With HSE06 on r²SCAN geometries, we obtain for the I2 stacking fault on (0001) in ZnO (P63mc) (under 2% compressive biaxial strain in the plane, repeated every 48 Å) (remark: not checked against measurements) a theoretical BGN of 0.033 eV, a valence band edge shift with respect to the perfect crystal of 0.016 eV, a ΔEc relative to the perfect crystal (positive = higher in energy) of -0.017 eV and a theoretical Eg without the fault of 2.523 eV.
Calculations on an O atom (bonded to 2 In, 1 Ga and 1 Zn; 3.33 Å from the defect) at an O vacancy holding two H (charge 0; as two H on metals; the missing O was bonded to 1 In, 1 Ga and 1 Zn; nearest metals Ga at 1.9 Å, Zn at 2.3 Å, In at 2.5 Å, Ga at 2.8 Å and Ga at 3.1 Å) in non-crystalline InGaZnO4 with r²SCAN (remark: not checked against measurements; a learned potential made the glass; includes a lasting rearrangement of the glass; with the core hole its sign may differ) yield an initial-state ΔBE(O 1s) vs. the O mean in the defect-free film of 0.05 eV and an O 1s binding energy shift in the initial-state approximation, relative to the same atom without the defect of 0.00 eV.
Calculations on F at the coincidence interface of Ir(111) with two sheets of graphene (one solute atom per 0.83 nm², matched at 13:16 surface cells, rotated by 13.9°, graphene strained by -0.5% and -0.5%) with RPBE+D4 (remark: not checked against measurements; an idealized interface, with no sites tried inside the graphene) yield an energy change on moving the solute from a substitutional site in bulk Ir to the most stable segregation site of -3.98 eV.
Calculations on a free-standing 0.77 nm thick (100) film of NiSi (Pnma) (12 atomic layers, both faces Si-terminated and cut 0.87 Å above the next Ni layer, 300 K, current along [001]) with r²SCAN (remark: not checked against measurements) yield a ballistic conductance per unit width at E − EF = -0.2 eV of 5.14 G₀/nm, a ballistic conductance per unit width at E − EF = -0.1 eV of 4.40 G₀/nm, a ballistic conductance per unit width at E − EF = +0.1 eV of 4.04 G₀/nm and a ballistic conductance per unit width at E − EF = +0.2 eV of 4.33 G₀/nm.
With PBE0-D3(BJ), we obtain for the gas-phase reaction AlH2Cl → AlH + HCl an imaginary frequency of the transition state (magnitude) of 816 cm-1, an Al–Cl distance in the transition state, breaking bond of 2.578 Å, an Al–H distance in the transition state, breaking bond of 1.747 Å and a Cl-H separation at the saddle point for the nascent bond of 1.562 Å.
With optB88-vdW//rev-vdW-DF2, we obtain for Al(N(CH3)2)(CH3)2 adsorbed on Mo(110) (remark: the same calculation in rev-vdW-DF2 missed its lab check on binding energies; some starts fell apart, so it may be short-lived) a G_ads (harmonic), 10 Pa, 200 °C of -0.97 eV, a G_ads (harmonic), 10 Pa, 300 °C of -0.66 eV and a G_ads (harmonic), 10 Pa, 400 °C of -0.36 eV.
With r²SCAN+rVV10, we obtain for the etch step *NbF3 + *F → NbF4(g) (the Nb is an adatom, and takes F from the terrace) on (110) surface of niobium carrying 7.3 F per nm² on the terrace (1.23 nm² surface cell) (remark: the open-shell product is less sure) a zero-point contribution to ΔE_rxn to the separated products of -0.02 eV.
Calculations on Pca2₁ Hf0.5Zr0.5O2 with 6.25% La on cation sites, compensated by vacancies on 1.56% of O sites (biaxially strained (-1%) (001) film, single Hf15Zr15La2O63 SQS, coherent polarization reversal by exchange of the polar and nonpolar spacer layers) with GGA-PBEsol (remark: the same calculation in r2SCAN+rVV10 missed its lab check; real films switch at far lower fields) yield a forward intrinsic coercive field (maximum-slope estimate from the switching path) of 11.1 MV/cm and a theoretical intrinsic coercivity from the steepest slope of the polarization-reversal path, backward of 4.6 MV/cm.
Calculations on a surface O atom (bonded to 2 Al, and to W of the adsorbate; 0.3 Å above the adsorbate-free surface's top heavy atom) beside reacted WF6 (split into F4W (on Al and O) and 2 × F (on Al)) on clean (0001) face of Al2O3 in the alpha phase (adsorption density 0.73 nm⁻²) with HSE06 ΔSCF on r²SCAN+rVV10 geometries (remark: its lab check passed, but had no case like this; other products may be lower; less sure, as electrons probably drifted into a level that the hole pulls down) yield a BE(O 1s) relative to E_vac of the surface prior to adsorption (single-line experimental calibration) of 537.14 eV and a ΔEB(O 1s) relative to the substrate line of 1.90 eV.
Calculations on the gas-phase dissociative electron attachment e⁻ + SiH2(NEt2)2 → SiH2(NEt2)⁻ + NEt2 with PBE0-D3(BJ)//ωB97X-D3(BJ) (remark: not checked against measurements) yield a thermochemical reaction threshold ΔE(0 K) of 2.72 eV.
Calculations on the gas-phase ligand exchange Ru(C2H5)Cp(CO)2 + SiCl4 → RuCpCl(CO)2 + SiCl3CH2CH3 with transition-state theory with Eckart tunneling on r²SCAN-D4//ωB97X-D3(BJ) (remark: not checked against measurements; part of the path wasn't followed, so the barrier may be higher) yield a decadic logarithm of the reaction rate constant in cm³ per molecule per second at 100 °C in the high-pressure limit of -36.7, a decadic logarithm of the reaction rate constant in cm³ per molecule per second at 200 °C in the high-pressure limit of -32.2, a decadic logarithm of the reaction rate constant in cm³ per molecule per second at 300 °C in the high-pressure limit of -29.3 and a decadic logarithm of the reaction rate constant in cm³ per molecule per second at 400 °C in the high-pressure limit of -27.2.
With r²SCAN on r²SCAN+rVV10 geometries, we obtain for a surface Si atom (bonded to 3 N, and to O of the adsorbate; 0.2 Å below the adsorbate-free surface's top heavy atom) beside intact adsorbed O2 on bare β-Si3N4 (0001) surface (adsorption density 0.67 nm⁻²) (remark: the surface is metastable, as it has a lower form; at best metastable, as a reacted form is lower) an atoms-in-molecules (AIM) charge on Si in the ground state of 3.08 e and a final-state partial charge on Si from Bader analysis, including the charge of the core hole of 3.04 e.